DFT (r2SCAN) predicts that an O atom (neighbours Ga at 1.99 Å (which has 5 O), Zn at 2.00 Å (4 O), In at 2.27 Å (6 O), In at 2.44 Å (6 O); H at 2.19 Å; 2.2 Å from the defect) at interstitial H (charge 0; as H on metal; nearest metals Zn at 1.7 Å, Ga at 2.2 Å, Ga at 2.7 Å, In at 2.9 Å and Zn at 3.2 Å) in amorphous InGaZnO4 generated with a cooling rate of 3 K/ps (remark: a learned potential made the glass; this form is never the stable one in HSE06) has a Fermi contact coupling A_iso of ¹⁷O of -68.0 MHz, a principal value of A(¹⁷O) with the smallest magnitude of -32.0 MHz, an intermediate-magnitude ¹⁷O A-tensor principal component of -32.0 MHz and a largest-magnitude principal value of the ¹⁷O hyperfine tensor of -140 MHz.